First-principles data

With r2SCAN meta-GGA, we obtain for CoFe in P4mm, no. 99 a net magnetic moment μ of 2.37 μB/atom. Experimentally, CoFe (CsCl type (B2), Pm-3m) has a saturation moment per atom of 2.35 μB (atomically ordered). Calculations on Ru4VZr5 in P4/mmm, no. 123 with r2SCAN meta-GGA yield a net magnetic moment μ of 0.00 μB/atom. Calculations on Fe3Ti2Si in P63/mmc, no. 194 with r2SCAN meta-GGA yield a net magnetic moment μ of 0.67 μB/atom. Calculations on TiUCsSe5 in Pmma, no. 51 with r2SCAN+rVV10 yield a net magnetic moment μ of 0.25 μB/atom. Calculations on MnCsP6O18 in P-1, no. 2 with r2SCAN+U yield a net magnetic moment μ of 0.15 μB/atom. Calculations on NH4CuCl3 in P-4m2 with r2SCAN+U yield a net magnetic moment μ of 0.00 μB/atom. Calculations on Ba2CeInSe5 in Cmc21 with r2SCAN+rVV10 yield a net magnetic moment μ of 0.11 μB/atom. Calculations on SrCuCrTe3 in Cmcm with r2SCAN+rVV10 yield a net magnetic moment μ of 0.51 μB/atom. With r2SCAN meta-GGA, we obtain for NiIr2Si in I4/mcm, no. 140 a net magnetic moment μ of 0.13 μB/atom. With r2SCAN+U, we obtain for Rb3CeAs2O8 in P-3m1, no. 164 a net magnetic moment μ of 0.07 μB/atom. With r2SCAN+rVV10, we obtain for Cs4PaU3S12 in Im-3m a net magnetic moment μ of 0.00 μB/atom. With r2SCAN+U, we obtain for Co3Ba2F10 in C2/m, no. 12 a net magnetic moment μ of 0.00 μB/atom. Calculations on SnPuCsSe3 in P21/m, no. 11 with r2SCAN+rVV10 yield a net magnetic moment μ of 0.83 μB/atom. Calculations on Sn3NbTi5 in P63/mcm, no. 193 with r2SCAN meta-GGA yield a net magnetic moment μ of 0.00 μB/atom. With r2SCAN+U+rVV10, we obtain for CrInScCl6 in C2, no. 5 a net magnetic moment μ of 0.44 μB/atom. With r2SCAN meta-GGA, we obtain for CuCoLaSi2 in I-4m2, no. 119 a net magnetic moment μ of 0.33 μB/atom. Calculations on YCe2Na3Se6 in C2/m, no. 12 with r2SCAN+rVV10 yield a net magnetic moment μ of 0.00 μB/atom. With r2SCAN meta-GGA, we obtain for Al3V4Ti2 in C2/m, no. 12 a net magnetic moment μ of 0.00 μB/atom. Calculations on Cu2(OH)3Cl in C2/m with r2SCAN+U yield a net magnetic moment μ of 0.00 μB/atom. With r2SCAN meta-GGA, we obtain for TiGdNaO4 in P4/nmm, no. 129 a net magnetic moment μ of 0.00 μB/atom. Calculations on Co2ZnIn in Pmmm with r2SCAN meta-GGA yield a net magnetic moment μ of 0.78 μB/atom. Calculations on CoSc6Se5 in C2/m with r2SCAN meta-GGA yield a net magnetic moment μ of 0.00 μB/atom. Calculations on HfPa3Li4Se8 in R-3m, no. 166 with r2SCAN meta-GGA yield a net magnetic moment μ of 0.00 μB/atom. Calculations on NbKCsF6 in P-31c, no. 163 with r2SCAN meta-GGA yield a net magnetic moment μ of 0.11 μB/atom. Calculations on ZnCeGe in P63/mmc, no. 194 with r2SCAN meta-GGA yield a net magnetic moment μ of 0.00 μB/atom. With r2SCAN+rVV10, we obtain for Rb2CuCl4 in P4/mmm a net magnetic moment μ of 0.00 μB/atom. With r2SCAN meta-GGA, we obtain for BaCoIn3 in Pm-3m a net magnetic moment μ of 0.00 μB/atom. Calculations on Ti2Y2Ge2N in I4/mmm, no. 139 with r2SCAN meta-GGA yield a net magnetic moment μ of 0.38 μB/atom. Calculations on AlFeMgO4 in Imma, no. 74 with r2SCAN+U yield a net magnetic moment μ of 0.00 μB/atom. When AlFeMgO4 (spinel, Fd-3m) is measured, the saturation moment per atom is 0.043 μB. With r2SCAN meta-GGA, we obtain for InNiFe2N in P4/mmm, no. 123 a net magnetic moment μ of 0.00 μB/atom. Calculations on Ir4RhCo5 in P-1, no. 2 with r2SCAN meta-GGA yield a net magnetic moment μ of 0.00 μB/atom. With r2SCAN+rVV10, we obtain for Rb4U3PuSe8 in R-3m a net magnetic moment μ of 0.88 μB/atom.